First-principles data

crystal  space group  functional  remark  mixing energy relative to MgC₂ and CaC₂ in the P42/mnm structure [meV/atom]
C₁₆Ca₇Mg  Fmmm  HSE06 hybrid DFT  doubtful: the cell and its end members may not have kept one structure  7.138
C₁₆Ca₃Mg₅  Fmmm  HSE06 hybrid DFT  doubtful: the cell and its end members may not have kept one structure  18.30
Ca5Mg3C16  Fmmm  PET-OMAD-S (machine-learned potential)  doubtful: the cell and its end members may not have kept one structure  11.75